{"compound": "orthorhombic NH6VP2O6", "space_group": "Cmc21, No. 36", "method": "r2SCAN+U+rVV10", "occupation n_2p per N atom": 4.2, "occupied N 2p band centre relative to the VBM [eV]": -8.72, "occupation n_1s per H atom": 0.7, "occupied H 1s band centre relative to the VBM [eV]": -7.16, "occupation n_3d per V atom": 3.0, "occupied V 3d band centre relative to the VBM [eV]": -2.31}
{"compound": "tetragonal GaZn3Au4Ba2", "space_group": "P-4m2, No. 115", "method": "r²SCAN", "B0 [GPa]": 66}
{"compound": "tetragonal Bi2GdO4F", "space_group": "P4/mmm, No. 123", "method": "HSE06", "calculated minimum direct band gap [eV]": 2.47, "calculated E_gap with SO coupling [eV]": 2.13}
{"compound": "Pm6TcO12", "space_group": "R-3", "method": "r²SCAN", "remark": "4f levels left out", "calculated minimum direct band gap [eV]": 0.36}